Simulation summary

formula	system	theory	remark	isotropic hyperfine constant a(²⁹Si) [MHz]	anisotropic ²⁹Si hyperfine constant b (A∥ = a + 2b) [MHz]
4H-silicon carbide	Cu on the Si site, 4H polytype, charge +1, spin 1, on the hexagonal site of Si, about C1 symmetry, nucleus: Si with 4 C at 1.87 to 1.89 Å, 1.87 Å from the atom with the most spin	DD-PBE0 on HSE06 geometries	the isotropic part lacks core polarization	7.87	-0.39
c-silicon	substitutional S impurity, charge +1, spin 1/2, about C3v symmetry, nucleus: Si with 4 Si at 2.36 Å, 5.87 Å from the atom with the most spin, mean of 9 alike	r2SCAN on HSE06 geometries	the isotropic part lacks core polarization	-12.9	-0.45